DFT results

Q: What does r2SCAN+rVV10 give for a vacuum-separated Hf0.5Zr0.5O2 (011) slab containing 8 cation planes and constructed from the non-centrosymmetric orthorhombic structure (space group Pca2_1) (spontaneous polarization along c, Hf/Zr/Hf/Zr plane sequence, 2 OH⁻/37 Å² added to the + face, 2 H⁺/37 Å² to the − face) (remark: not checked against measurements; the bare film is only metastable; it may have no barrier to the lower form; sensitive to the arrangement of H; only metastable)?
A: The IE shift vs. bare film (from bulk E_v, avg. of both faces) is -0.57 eV.

Q: What does one-shot HSE06 on r2SCAN+rVV10 orbitals and geometries give for a vacuum-separated ZrO2 (011) slab containing 8 cation planes and constructed from the non-centrosymmetric orthorhombic structure (space group Pca2_1) (top and bottom surfaces each with 3 adsorbed H2O per 38 Å² cell, polar direction c) (remark: not checked against measurements; the bare film is only metastable; sensitive to the arrangement of H)?
A: The IE shift vs. bare film (from bulk E_v, avg. of both faces) is 0.50 eV.